Simulation summary

B3LYP-D4/C-PCM gives the transition state in the aqueous cleavage of the Al-P bond of AlCl2(H2O)-PH2 (a cluster model of AlP) by OH⁻ (3 further explicit waters, etchant at 1 mol/L, hydrolysis; at this point: Al-P breaks and H transfer) an Al–P(leaving group) distance of 3.099 Å and a magnitude of the imaginary vibrational frequency of 165 1/cm.